Compound, Space group, Case, Theory, Mean atomic volume [Å³/atom]
Ge3Si, P3m1, -0.75% biaxial strain in the (0001) plane, rSCAN, 21.9